crystal & symmetry & system & method & remark & mean electron mass [electron masses] \\
\hline
Ta3NbO10 & Pm & - & DFT-r2SCAN & - & 0.77 \\
cubic ScF3 (scandium fluoride) & Pm-3m, no. 221 & - & DFT-HSE06 & doubtful & 1.55 \\
tetragonal CaS4Sr3 & P4/mmm, no. 123 & - & DFT-r2SCAN & doubtful & 0.42 \\
trigonal Ga2Mg2S5 & P-3m1, no. 164 & - & HSE06+D3 & - & 0.24 \\
orthorhombic GaLiSSe & I212121, no. 24 & - & MGGAC & - & 0.40 \\
monoclinic Be2HgTe4Zn & Cm, no. 8 & - & DFT-r2SCAN & - & 0.14 \\
monoclinic PtS6SnZr & Cm, no. 8 & - & HSE03 & - & 0.96 \\
orthorhombic AuInSe3Sn & Cmcm, no. 63 & - & DFT-r2SCAN & doubtful & 0.27 \\
monoclinic Hf2S8SnZr & C2/m, no. 12 & - & BEEF-vdW & - & 0.59 \\
Zn2Si2PSb3 & C2 & - & DFT-PBEsol & doubtful & 0.18 \\
monoclinic La2NaS3SeTl & Pm, no. 6 & - & DFT-HSE06 & - & 0.79 \\
monoclinic Mo2S2SeTe5W2 & Cm, no. 8 & - & rev-vdW-DF2 & - & 0.62 \\
monoclinic Bi2I2SSe & Pm, no. 6 & - & TASK & - & 0.36 \\
monoclinic S2Se2SiSn2 & Cm, no. 8 & - & DFT-PBEsol & doubtful & 0.37 \\
monoclinic Cd3S3Te2Zn2 & Cm, no. 8 & - & DFT-PBEsol & - & 0.09 \\
rhombohedral CdBr2 (cadmium bromide) & R-3m, no. 166 & sheet, 3L & rVV10 & - & 0.27 \\